Computed values

We ran PBEsol on Ba substituting for La (12-fold site) in La5Cu2Bi (I4/mcm) (1 in 20) and found that its substitution energy is 0.31 eV. When Sn replacing Sb in AlC2Hf4Sb (#187) (1 out of 4) is calculated with mBEEF (remark: doubtful: it includes the strain energy of another functional's geometry), the substitution energy is -0.07 eV. When Cd substituting for Sb in Sb2STe2 (R-3m) (1 in 14) is calculated with HSE06+D3(BJ) (remark: doubtful: it includes the strain energy of another functional's geometry), the substitution energy is -0.19 eV. When Pb replacing In (site 1 of 2) in AlGaInSb3 (#156) (1 out of 6) is calculated with LDA (remark: doubtful: it includes the strain energy of another functional's geometry), the substitution energy is 0.90 eV. When Ga replacing Si in Cu2O3Si (#36) (1 out of 6) is calculated with LDA (remark: doubtful: it includes the strain energy of another functional's geometry), the substitution energy is 3.52 eV. When Mo replacing Ge in stannite CdCu2GeSe4 (1 out of 5) is calculated with r2SCAN, the substitution energy is 0.60 eV. We ran mBEEF on Pb replacing Al in AlCr3 (#223) (1 out of 8) and found that its substitution energy is 2.82 eV. We ran r2SCAN on As replacing Sb in CuSbYb (#36) (1 out of 8) (remark: doubtful: it includes the strain energy of another functional's geometry) and found that its substitution energy is -0.41 eV. We ran MACE-MPA-0+D3(BJ) (machine-learned potential) on Sb replacing P (site 1 of 2) in Al3As2P (#6) (1 out of 8) and found that its substitution energy is 1.19 eV. We ran r2SCAN+D3(BJ)-ATM on O replacing N (next to 3 In, 1 Sc and 2 Y) in InN3ScY (#10) (1 out of 12) and found that its substitution energy is -2.52 eV. When Co substituting for W in WP2 (Cmc21) (1 in 12) is calculated with MACE-MPA-0 (machine-learned potential), the substitution energy is 1.17 eV. We ran BEEF-vdW on Hg replacing Ga in Al3BaGa2Sr2 (#194) (1 out of 8) (remark: doubtful: it includes the strain energy of another functional's geometry) and found that its substitution energy is 0.40 eV. When Ni substituting for Cr in CrRh3 (Pm-3m) (1 in 8) is calculated with SevenNet-0 (machine-learned potential), the substitution energy is 0.82 eV. When Ni replacing Pt (next to 3 Mg and 6 Sn) in MgPtSn (#189) (1 out of 9) is calculated with mBEEF (remark: doubtful: it includes the strain energy of another functional's geometry), the substitution energy is 0.90 eV. When As replacing Te in Ag2In2Se3Te (#5) (1 out of 4) is calculated with HSE06 (remark: doubtful: it includes the strain energy of another functional's geometry), the substitution energy is 1.59 eV. We ran r2SCAN+rVV10 on Ag substituting for Mg (site 1 of 2) in Mg3HfAu4 (P4/mmm) (1 in 12) and found that its substitution energy is 1.04 eV. We ran r2SCAN+rVV10 on Ru substituting for Ir in FeIr4Co3 (C2/m) (1 in 16) (remark: doubtful: it includes the strain energy of another functional's geometry) and found that its substitution energy is 0.41 eV. When Sc replacing Ta in Al2CTa3 (#213) (1 out of 12) is calculated with PBEsol, the substitution energy is 0.06 eV. We ran PBEsol on K substituting for Ba in BaPt2Zn2 (I4/mmm) (1 in 5) and found that its substitution energy is 1.84 eV. We ran r2SCAN on Ga replacing Sn in PbS2Sn (#160) (1 out of 7) (remark: doubtful: it includes the strain energy of another functional's geometry) and found that its substitution energy is 0.51 eV. When N replacing Se in AsCu3Se4 (#121) (1 out of 16) is calculated with PET-MAD-S 1.6 (machine-learned potential), the substitution energy is 1.85 eV. We ran r2SCAN on Co replacing Zn in Cu2GeTe4Zn (#82) (1 out of 4) and found that its substitution energy is 0.91 eV. When Pb replacing Pt (site 1 of 2) in AlPt3 (#140) (1 out of 24) is calculated with PET-OMat-S (machine-learned potential), the substitution energy is 1.59 eV. We ran PBEsol on Gd substituting for Y in YB6 (Pm-3m) (1 in 8) and found that its substitution energy is -0.41 eV. When Si replacing B in B2CdGeO6 (#148) (1 out of 8) is calculated with HSE06 (remark: doubtful: it includes the strain energy of another functional's geometry), the substitution energy is 2.63 eV. When P replacing C in C2Mo3N2Ta (#187) (1 out of 8) is calculated with MACE-MPA-0 (machine-learned potential), the substitution energy is 0.08 eV. We ran PBEsol on C replacing P in P3V5 (#193) (1 out of 12) and found that its substitution energy is 2.23 eV. When Pb replacing Cu in CuO8W2Y (#13) (1 out of 4) is calculated with r2SCAN+rVV10, the substitution energy is 0.31 eV. We ran optB88-vdW on Al substituting for Ga in Ba2Au6ZnGa (R-3m) (1 in 4) (remark: doubtful: it includes the strain energy of another functional's geometry) and found that its substitution energy is -0.79 eV. We ran HSE06 on W substituting for Nb in NbAu2 (P6/mmm) (1 in 9) (remark: doubtful) and found that its substitution energy is 2.17 eV. When Ag replacing Cu in Al3CuY2 (#156) (1 out of 4) is calculated with HSE06 (remark: doubtful: it includes the strain energy of another functional's geometry), the substitution energy is 0.01 eV. When W replacing Sn in IrSn (#164) (1 out of 18) is calculated with LDA (remark: doubtful: it includes the strain energy of another functional's geometry), the substitution energy is 0.85 eV.